| Formula | Case | Functional | Remark | Shortest N–Zr distance between the molecule and the surface (N in the molecule, Zr in the surface) [Å] | Shortest Mo–O distance between the molecule and the surface (Mo in the molecule, O in the surface) [Å] | Maximum relative elongation of the molecule's Mo–N bonds on adsorption [%] | Total Bader charge of the adsorbed molecule [e] |
|---|---|---|---|---|---|---|---|
| hydroxylated ($\bar{1}$11) surface of monoclinic ZrO$_{2}$, with 4.5 bridging OH groups per nm² | tetrakis(dimethylamido)molybdenum adsorbed, A = 1.33 nm² per cell | r2SCAN+rVV10 | includes a rearrangement of the surface | 2.40 | 2.22 | 11 | 0.06 |